Computed values

Within r²SCAN, Eu2H3Br (P-3m1) is found to have a m_h* (ab plane) of 0.14 m₀ and a hole eff. mass (c direction) of 3.4 m₀.
Rb2Ba3Br8 (C2/m) was studied in r2SCAN+rVV10, where its m_h* (7° from a) equals 4.6 m₀, its hole effective mass along the b axis equals 12 m₀ and its m_h* (7° from c*) equals 35 m₀.
Within r2SCAN+rVV10, Ag2Ga2Te3Se (C2) is found to have an effective hole mass along a direction tilted 27° from the normal to the b–c plane of 0.22 m₀, a hole effective mass along the b axis of 0.58 m₀ and a valence-band hole effective mass at an angle of 27° to c of 0.76 m₀.
C16H12F2N2O (P-1) was studied in r2SCAN+rVV10, where its m*_h (∥ [01−1]) equals 4.3 m₀ and its a-axis hole mass m_h,a equals 15 m₀.
Within r2SCAN+rVV10, HfHSeI (R3m) is found to have a m_h* (ab plane) of 0.75 m₀ and a hole eff. mass (c direction) of 1.4 m₀.
Within r2SCAN+rVV10, C11H10N2O3S (P-1) is found to have a m_h* at 3° from [01−1] of 4.0 m₀ and a m_h* at 13° from [110] of 9.3 m₀.
Within r²SCAN, AgAsOSe (P21) is found to have a hole effective mass along the b axis of 0.71 m₀, a m_h* (7° from a) of 1.4 m₀ and a m_h* (7° from c*) of 9.4 m₀.
Within r²SCAN, CsF2 (I4/mmm) is found to have a m_h* (ab plane) of 28 m₀ and a hole eff. mass (c direction) of 9.5 m₀.
Within r²SCAN, LaGaF (R-3m) is found to have a m_h* (ab plane) of 2.0 m₀ and a hole eff. mass (c direction) of 4.8 m₀.
Li2FeTiO4 (Cc) was studied in r2SCAN+U, where its effective hole mass along a direction tilted 14° from the normal to the b–c plane equals 17 m₀, its valence-band hole effective mass at an angle of 14° to c equals 38 m₀ and its hole effective mass along the b axis equals 48 m₀.
Rb3PaSe8 (I-42m) was studied in r2SCAN+rVV10, where its m_h* (ab plane) equals 1.4 m₀ and its hole eff. mass (c direction) equals 1.1 m₀.
Within r2SCAN+U, Sr3CoInO6 (R-3c) is found to have a m_h* (ab plane) of 6.2 m₀ and a hole eff. mass (c direction) of 2.1 m₀.